Simulation summary

Formula  Symmetry  Functional  Result
CsRb2PuCl5  Immm, No. 71  r2SCAN+rVV10  shortest Pu–Cl bond length 2.71 Å; shortest Rb–Cl bond length 3.20 Å; shortest Cs–Cl bond length 3.81 Å
KNaPdCl6  P312  r2SCAN+rVV10  shortest Pd–Cl bond length 2.33 Å; shortest Na–Cl bond length 2.73 Å; shortest K–Cl bond length 3.08 Å
Ca6Ga2Bi  Immm, No. 71  r²SCAN  NN Ga–Ga separation 2.54 Å; shortest Ca–Ga bond length 3.04 Å; shortest Ca–Bi bond length 3.31 Å
NbCo4Rh  F-43m, No. 216  r²SCAN  NN Co–Co separation 2.36 Å; shortest Co–Rh bond length 2.77 Å; shortest Nb–Co bond length 2.77 Å
Li2NpSnBr8  P-1, No. 2  r2SCAN+U  shortest Li–Br bond length 2.50 Å; shortest Np–Br bond length 2.74 Å; shortest Sn–Br bond length 2.93 Å
CuMoO4  Cmcm, No. 63  r2SCAN+U  shortest Mo–O bond length 1.71 Å; shortest Cu–O bond length 1.99 Å
quadruple perovskite DyCu3Fe4O12  Im-3, No. 204  r2SCAN+U  shortest Cu–O bond length 1.87 Å; shortest Fe–O bond length 1.99 Å; shortest Dy–O bond length 2.57 Å
Ba3Rh2Hg2  C2/m, No. 12  r²SCAN  NN Rh–Rh separation 2.51 Å; shortest Rh–Hg bond length 2.74 Å; shortest Ba–Rh bond length 3.16 Å
Ra4Mn3CmO12  R-3m, No. 166  r2SCAN+U  shortest Mn–O bond length 1.88 Å; nearest-neighbour distance d(Cm–O) 2.22 Å; shortest Ra–O bond length 2.90 Å
CuCl  Pa-3, No. 205  r²SCAN  shortest Cu–Cl bond length 2.33 Å
La6RhPd3  P2_1/c, No. 14  r²SCAN  shortest La–Rh bond length 2.78 Å; shortest La–Pd bond length 2.88 Å
LiH2C5O4  P-1, No. 2  r²SCAN  shortest H–O bond length 1.03 Å; shortest H–C bond length 1.08 Å; shortest C–O bond length 1.23 Å; NN C–C separation 1.39 Å; shortest Li–O bond length 1.91 Å
LaHgSi  Cmcm, No. 63  r²SCAN  NN Si–Si separation 2.39 Å; shortest Hg–Si bond length 2.96 Å; shortest La–Si bond length 3.15 Å
MnRh2Ir  I-4m2  r²SCAN  shortest Mn–Rh bond length 2.69 Å; shortest Rh–Ir bond length 2.69 Å
RbAg2ZnF8  P-1, No. 2  r²SCAN  shortest Ag–F bond length 1.96 Å; shortest Zn–F bond length 2.00 Å; shortest Rb–F bond length 2.70 Å
SrCmVO4  Aem2, No. 39  r2SCAN+U  shortest V–O bond length 1.94 Å; nearest-neighbour distance d(Cm–O) 2.28 Å; shortest Sr–O bond length 2.38 Å